DFT results

Within r2SCAN meta-GGA, a (010) slab of Sc2MnRh3 [Cmmm, no. 65] (6.6 Å film) is found to have a theoretical VBM–CBM gap of 0.00 eV.

Within HSE06+D3, a two-dimensional (2D) nanosheet of ordered PtS0.5Se1.5 [Pm, no. 6] (2 layers) is found to have a theoretical VBM–CBM gap of 1.07 eV.

A (110) slab of Cs2RbFeF6 [Fm-3m, no. 225] (6.5 Å film) was studied in HISS, where its theoretical VBM–CBM gap equals 6.52 eV.

Within DFT (PBEsol), the (11-20) surface of V4ZnGeC2 [P-6m2] (4.4 Å film) is found to have a theoretical VBM–CBM gap of 0.00 eV.

Within DFT (PBEsol), a (10-11) slab of Ag5Al2 [R-3m, no. 166] (10.0 Å film) is found to have a theoretical VBM–CBM gap of 0.00 eV.

A (11-20) slab of VHfNbC3 [P3m1, no. 156] (6.2 Å film) was studied in HSE12s, where its theoretical VBM–CBM gap equals 0.00 eV.

Within DFT (PBEsol), the (11-20) surface of TiS [P63/mmc] (14.4 Å film) is found to have a theoretical VBM–CBM gap of 0.00 eV.

ordered In0.25Ga0.75P0.5As0.5 [Cm, no. 8] was studied in HSE06 hybrid DFT, where its theoretical VBM–CBM gap equals 1.49 eV.

A (110) slab of YZr2Ga [Cmcm, no. 63] (8.3 Å film) was studied in HISS, where its theoretical VBM–CBM gap equals 0.00 eV.

Rb2TiF5 [Immm, no. 71] was studied in HSE06 hybrid DFT, where its theoretical VBM–CBM gap equals 2.86 eV.

A (101) slab of Rh2Pt [I4/mmm, no. 139] (10.5 Å film) was studied in r²SCAN+SOC, where its theoretical VBM–CBM gap equals 0.00 eV.

The (010) surface of Hf3BSe3 [P21/m] (8.9 Å film) was studied in HSE06 hybrid DFT, where its theoretical VBM–CBM gap equals 0.00 eV.